compound; case; method; remark; reaction energy (electronic) [eV]; Δ_rG at 200 °C, p_i = 1 bar for every gas [eV]; Δ_rG at 300 °C, p_i = 1 bar for every gas [eV]; Δ_rG at 400 °C, p_i = 1 bar for every gas [eV]
the reaction RuOF4(g) + 3 HCOOH(g) → Ru(s) + 3 CO2(g) + H2O(g) + 4 HF(g); -; RPBE//rev-vdW-DF2; this method missed its lab check, putting depositions too far uphill; -4.94; -7.50; -8.00; -8.51
the reaction MoO2Cl2(g) + H2O(g) → Mo(s) + 3/2 O2(g) + 2 HCl(g); -; RPBE//rev-vdW-DF2; this method missed its lab check, putting depositions too far uphill; 7.83; 6.73; 6.55; 6.36
reaction Ir(EtCp)(cod)(g) + 81/4 O2(g) → Ir(s) + 15 CO2(g) + 21/2 H2O(g); cod: 1,5-cyclooctadiene; RPBE//rev-vdW-DF2; this method missed its lab check, putting depositions too far uphill; -83.01; -85.35; -85.93; -86.52
reaction Rh(cod)Cp(g) + 69/2 H2O2(g) → Rh(s) + 13 CO2(g) + 43 H2O(g); cod: 1,5-cyclooctadiene; optB88-vdW//rev-vdW-DF2; this method missed its lab check, putting depositions too far uphill; -106.73; -120.90; -123.70; -126.42